Calculated properties

compound	symmetry	system	theory	remark	result
wurtzite BeTe	-	-	TASK	-	calculated excess of the least direct gap over the band gap in TASK 0.65 eV
Cu1 Te1	P4/nmm	spin-orbit: if heavy	Eliashberg theory (on r2SCAN's linear response, with PBEsol's spin-orbit correction)	relaxed again to a c axis 9% longer than its try's	superconducting temperature by isotropic Eliashberg theory in r2SCAN, with any correction for spin-orbit coupling 0.2 K; superconducting temperature by anisotropic Eliashberg theory in r2SCAN, with any correction for spin-orbit coupling 0.3 K; electron-phonon coupling λ in r2SCAN, with any correction for spin-orbit coupling 0.43; Sommerfeld coefficient γ in r2SCAN, with any correction for spin-orbit coupling 3.09 mJ/(mol K²)
CuMg5O6	C2/m	-	Boltzmann equation in the hybrid HSE06	-	mean width of the phonons, as a share of their frequency, in HSE06 at 300 K 1.4 %
Ge1 Nb1 Rh1	P-62m	-	r2SCAN+rVV10	-	bulk modulus 223 GPa